First-principles data

[optPBE-vdW] cubic Fe4ZnMnO8 (F-43m, No. 216), F(i) (q = 0) center, 28-atom cell: density of states within about 0.4 eV of the Fermi level = 0.638 states/eV per atom, spin polarisation near the Fermi level = -79.61 %, net spin moment of the cell = 17 μB, largest spin moment on one atom = 4.017 μB